compound, symmetry, case, method, remark, result
KH3Cu2S2O10, C2/m, "neutral Cu vacancy, 36-atom cell, from the pure elements", MACE-MPA-0+D3(BJ) (machine-learned potential), -, E_f 2.20 eV
gold indium oxide AuInO2, R-3m, -, HSE, -, cell parameter a 3.327 Å; length of lattice vector c 18.46 Å; mass per unit volume 9.680 g/cm3; mean nearest-neighbor separation 2.077 Å; average distance from Au to its 2 nearest neighbors 2.043 Å
ZrAg2In, Fm-3m, -, DFT-LDA, -, DOS near E_F (about ±0.2 eV) 0.383 states/eV per atom; Fermi-surface average of v_F 6.325 10⁵ m/s
Ni2Ag2In5Bi intermetallic, P3m1, "point defect Pb(In) (6-fold site), 1 in 15", r²SCAN, -, DOS near E_F (about ±0.4 eV) 0.415 states/eV per atom
pyrite-type PdSe2, -, "point defect W(Pd), 1 in 8", r²SCAN+SOC, -, DOS near E_F (about ±0.4 eV) 0.562 states/eV per atom
barium calcium rhodium germanide BaCaRh2Ge2, P4mm, "point defect Ge(Rh) (q = 0), 24-atom cell, from the pure elements", DFT-LDA, doubtful: it includes the strain energy of another functional's geometry, E_f 1.76 eV
Cd3SSeTe(100), Imm2, 8.7 Å film, MACE-MPA-0 (machine-learned potential), -, specific surface energy 0.22 J m-2
IrZn8 intermetallic, -, "(100) slab, about 8 Å thick ({110} on the underlying cubic axes), with Hg for the outermost Zn", HSE, -, electron work function 4.25 eV